Simulation summary

r²SCAN+rVV10 gives La₂BiAs in P4/mmm (external pressure of 2 GPa) a density of states N(E) averaged over approximately EF ± 0.2 eV of 0.071 states/eV per atom.